H absorbed interstitially just under the (0001) surface of Ti, H coverage of 1.9 atoms/nm², most favorable site at most 2.15 Å beneath the surface by rev-vdW-DF2 (remark: magnetic, but relaxed without spin) → vertical offset of H above the highest atoms of the clean substrate -1.07 Å, shortest H–Ti distance 2.04 Å, Bader charge on H -0.71 e
diamond cubic Si (Fd-3m), interstitial F next to interstitial O, net spin 0 μB at charge +1 and 1 μB at charge 0 by HISS (remark: one charge is never the lowest (negative U); from an extrapolated curve; such values missed their lab check) → reorganization energy in charge state 0, from the optimized geometry of charge state +1 0.32 eV, Huang–Rhys factor on the q = 0 potential energy surface, starting from the q = +1 structure 15
SiO2 (α-cristobalite) (101) with 4.9 surface Si–H per nm², one impact of a neutral 25 eV Ar atom, normal incidence, impact parameters 0.66 Å to H (0.8 Å above the surface) and 1.16 Å to Si (0.5 Å below), slab at 0 K, depth measured from the topmost host atom, positive inward by r2SCAN molecular dynamics (remark: the total energy wasn't well conserved; one trajectory, not a mean) → net potential-energy increase ΔEp after 41.8 fs 13.52 eV, net potential-energy increase ΔEp after 42.9 fs 14.32 eV, net potential-energy increase ΔEp after 94.3 fs 16.32 eV, net potential-energy increase ΔEp after 115.3 fs 17.52 eV, net potential-energy increase ΔEp after 136.3 fs 15.37 eV, net potential-energy increase ΔEp after 178.3 fs 15.51 eV
scission of surface-bound SiF2N(CH3)2 into surface-bound N(CH3)2 and SiF2 on the Si/Ti termination of Ti5Si3(0001) by RPBE//rev-vdW-DF2 (remark: not checked against measurements; the program warned about an electronic state) → energy of reaction with all species adsorbed separately 0.35 eV
amorphous In-Ga-Zn oxide (In:Ga:Zn = 1:1:2), O atom (bonded to 2 Ga and 1 Zn; 3.81 Å from the defect) at an O vacancy holding one H (charge +1; as H on metal; the missing O was bonded to 1 In and 2 Zn; nearest metals Zn at 1.9 Å, Zn at 1.9 Å, In at 2.8 Å, Ga at 3.2 Å and Ga at 3.4 Å) by HSE06 on r2SCAN geometries (remark: such values missed their lab check; a learned potential made the glass) → C_Q(¹⁷O) 5.73 MHz
amorphous indium gallium oxide with an atomic In:Ga ratio of 1:5, O atom (bonded to 3 Ga; 3.51 Å from the defect) at an O vacancy (charge +2; the missing O was bonded to 3 Ga; nearest metals Ga at 1.7 Å, Ga at 2.1 Å, Ga at 2.2 Å, Ga at 2.5 Å and Ga at 3.3 Å) by HSE06 on r2SCAN geometries (remark: such values missed their lab check; a learned potential made the glass) → C_Q(¹⁷O) 4.98 MHz
Ta(CH3)3Cl2(ads) → Ta(CH3)3Cl(ads) + Cl(ads) on Al3Ta(110) (Al termination, Ta precoverage 17.9 nm⁻²), cell cross-section 1.4 nm^2 by rev-vdW-DF2 (remark: this method missed its lab check on clean surfaces' barriers; it binds differently on the clean surface) → ΔEa,app (covered − clean), with gas-phase reference states -4.98 eV
ordered Hf0.5Zr0.5O2 (Pc, monoclinic), N_O defect, 2Hf+2Zr-coordinated O site (mean 2.19 Å), net spin polarization 0 μB in the +5 charge state and 1 μB in the +4 charge state, +5 state taken in its metastable configuration by DD-r2SCAN (remark: it has rearranged away from the named sites; a lower electronic state was found; one charge is never the lowest (negative U); an unsure charge correction; a lower structure may be missing; such values missed their lab check) → Eem for electron capture at q = +5 (vertical, if radiative) 4.34 eV